Computed values

crystal	symmetry	system	expt.	theory	remark	result
V2InYO8	I-4	-	-	r2SCAN meta-GGA	-	theoretical VBM–CBM gap 2.42 eV
hexagonal GeO2	-	+0.75% biaxial strain in the (11-20) plane	-	CHGNet 0.3.0 (machine-learned potential)	-	strain energy 0.333 meV/atom; half-trace of the in-plane stress tensor (compression negative) 0.484 GPa
TlScCs2Cl6	Fm-3m	+1.6% biaxial strain in the (001) plane	-	DFT-LDA	-	volume per atom 31.7 Å^3/atom
In4Sb3Bi	Pmm2	+4.5% shear strain between [010] and [001]	-	DFT (PBE)	-	strain energy 5.224 meV/atom; τ_shear 0.968 GPa
TiTa2HfO8	Cmm2	-	-	PET-OMat-S (machine-learned potential)	-	min. optical phonon freq. at Γ (imag. as negative) 84.93 cm⁻¹
Nb3Hf5C8	P4/mmm	-1.5% biaxial strain in the (100) plane	-	PET-MAD-S 1.6 (machine-learned potential)	-	strain energy 8.900 meV/atom; half-trace of the in-plane stress tensor (compression negative) -8.124 GPa
ZnCd4S3Se2	R3m	-	-	Stillinger-Weber (force field)	-	volume per atom 24.9 Å^3/atom
ZnHg2Te3	Imm2	-	-	Stillinger-Weber (force field)	without LO-TO splitting	highest optical phonon frequency at Γ 259 cm⁻¹
NiRuSi	F-43m	-	-	PET-OMat-S (machine-learned potential)	-	E_f 0.07 eV/atom
orthorhombic PtSi	Pnma	+3% uniaxial strain along [001]	unstrained PtSi (B31, Pnma): band gap 0 eV (a metal, no gap)	revPBE	-	theoretical VBM–CBM gap 0.00 eV
Li2BiSbO6	P4/m	at 9 GPa	-	DFT (PBE)	doubtful: the gap is so narrow that the bands may be inverted	electron effective mass 0.23 mₑ
GeSi3	P-4m2	-4.5% biaxial strain in the (001) plane	-	DFT (PBEsol)	-	lattice parameter along the a axis 3.713 Å; lattice parameter c 5.693 Å; ρ 3.318 g cm⁻³; average distance from each atom to its closest neighbor 2.330 Å; min. Si–1NN distance 2.320 Å; longest center-to-vertex distance in the Si coordination polyhedron 2.359 Å